Calculated properties

BI3 adsorbed on the Mo(110) surface precovered with 23.2 × 10^14 B atoms/cm², supercell area of 1.12 nm²
functional: rev-vdW-DF2
remark: an adsorbed state may be short-lived
shortest bond from adsorbate I to surface B: 2.32 Å
shortest bond from adsorbate B to surface B: 1.72 Å
longest I-B bond length within the adsorbate: 2.56 Å